HSE gives BaC₄O₄ in I4/mcm, No. 140 a calculated smallest direct band-gap energy E_g,dir of 4.28 eV, a calculated SOC-corrected band gap of 4.18 eV, a volumetric mass density of 3.25 g/cm³ and an energy above the convex hull of competing phases of 318 meV atom⁻¹.
HSE gives Ba₂YBiO₆ in C2/m, No. 12 a calculated smallest direct band-gap energy E_g,dir of 3.71 eV and a calculated SOC-corrected band gap of 3.76 eV.
r2SCAN0 predicts that Ba₇Sr₈VO₄(O₂)₁₄ in P1, No. 1 has a calculated smallest direct band-gap energy E_g,dir of 3.13 eV, a volumetric mass density of 4.97 g/cm³ and an energy above the convex hull of competing phases of 130 meV atom⁻¹.
HSE gives Sc₂In₄O₉ in P3̄c1, No. 165 a calculated smallest direct band-gap energy E_g,dir of 4.13 eV.